{"compound": "water-induced Ga–O bond scission in aqueous Ga(OH)2(H2O)-OGa(OH)2(H2O) (a molecular model of Ga2O3)", "system": "model with 3 extra explicit waters, bond hydrolysis in pure water", "method": "r2SCAN-D4/SMD//B3LYP-D4", "remark": "this method missed its lab check; the change with temperature is unreliable; the metal has fewer neighbors than in many solids, so may react far more easily than its film; the metal may hold too few waters; ωB97M-V's barriers on metals are below measured ones; forms with a further bridge, which can be much lower, were left out", "log10 k (Eyring, per bond, k in s⁻¹, 80 °C, pure water)": 8.1, "log10 k (Eyring, per bond, k in s⁻¹, 160 °C, pure water)": 7.8}
{"compound": "B–O bond cleavage in BF2-OSi(OH)3 (a borosilicate glass cluster model) by HF in aqueous solution", "system": "associative pathway, 3 additional explicit waters, etchant concentration 1 mol/L", "method": "ωB97M-V/C-PCM//B3LYP-D4", "remark": "this method missed its lab check; the change with temperature is unreliable; rough, as its top isn't a saddle", "log10 k (Eyring, per bond, k in s⁻¹, 80 °C, 1 M etchant)": 1.1}
{"compound": "Si–F bond scission via acid hydrolysis with H3O⁺(aq) in the post-halogen-etch silicon model cluster Si(SiH3)3–F", "system": "1 further explicit water, etchant at 1 mol/L, direct path with no adduct", "method": "r2SCAN-D4/SMD//B3LYP-D4", "remark": "this method missed its lab check; the change with temperature is unreliable; rough, as its top isn't a saddle; with so few waters the separated reactants lie too high, so the etchant seems too reactive", "log10 k (Eyring, per bond, k in s⁻¹, 80 °C, 1 M etchant)": -5.2, "log10 k (Eyring, per bond, k in s⁻¹, 160 °C, 1 M etchant)": -3.2}
{"compound": "Zr–N bond scission in ZrF3-NHZr(OH)3 (oxidized Zr nitride surface cluster) by aqueous H2O2 with retention of the O–O bond", "system": "3 additional explicit water molecules, 1 M etchant, pathway in which the metal first binds the incoming group", "method": "LC-ωPBE-D3(BJ)/SMD//B3LYP-D4", "remark": "this method missed its lab check; the change with temperature is unreliable; the metal has fewer neighbors than in many solids, so may react far more easily than its film; the metal may hold too few waters; ωB97M-V's barriers on metals are below measured ones; forms with a further bridge, which can be much lower, were left out", "log10 k (Eyring, per bond, k in s⁻¹, 80 °C, 1 M etchant)": 4.9}